Simulation summary

Crystal & Space group & System & Theory & Remark & Result \\
\hline
tin triphosphide (SnP3) & R-3m, #166 & holes in the valence band & r2SCAN + SOC & The undoped crystal's own electrons and holes change the coefficient by 10 μV/K or more up to 10²¹ per cm³ at 300 K, up to 10²¹ at 600 K and up to 10²¹ at 900 K, and the second set's often at heavier doping and lower temperature too. Those values hang on the overlap, and on giving electrons and holes the same relaxation time. r2SCAN can close a real gap. HSE06 gives these bands no gap & thermopower S with 1e+18 carriers/cm³ at 900 K 9 μV K⁻¹; thermopower S with 1e+19 carriers/cm³ at 900 K 9 μV K⁻¹; thermopower S with 1e+20 carriers/cm³ at 900 K 9 μV K⁻¹; thermopower S with 1e+21 carriers/cm³ at 900 K 6 μV K⁻¹ \\
MgFeInO4 & Imma, #74 & at 300 K & r2SCAN+U & - & cubic-to-harmonic force ratio in percent at classical thermal displacements 17; 100 × τ_4ph⁻¹/τ_total⁻¹ for heat-carrying modes 3; coherences' conductivity κ_C as a percentage of total lattice thermal conductivity 2 \\
HfSnO4 & Cmmm, #65 & - & r²SCAN & - & max. phonon frequency 779 1/cm; mean vibrational frequency 366 1/cm; Θ_D from the first moment of the phonon DOS 703 K; largest gap in the vibrational density of states (VDOS) 0 1/cm; vibrational energy at 0 K 68.1 meV atom⁻¹; constant-volume specific heat (Cv, 298 K) 0.313 J/g·K \\
Sr4N2S & Cmcm, #63 & electron transport & HSE06 + SOC & - & thermopower S with 1e+18 carriers/cm³ at 900 K -494 μV K⁻¹; thermopower S with 1e+19 carriers/cm³ at 900 K -300 μV K⁻¹; thermopower S with 1e+20 carriers/cm³ at 900 K -130 μV K⁻¹ \\